Compound; System; Functional; Remark; E_final − [E(isolated neutral passivated site) + E(H2O, gas)] [eV]
unsaturated As bond with As, Ga and In back-bonds, one each, near the interface of Al2O3 on As-terminated In0.5Ga0.5As(001); 1.4 Å into the In0.5Ga0.5As from interface 2, the lower As-terminated (001) face of In0.5Ga0.5As against Al2O3, total charge 0, reaction: As-H + H2O → As-OH + H2; HISS; "one path at one site in one model; an end point may not be fully relaxed; may include a change elsewhere in the stack; not checked against measurements"; 0.84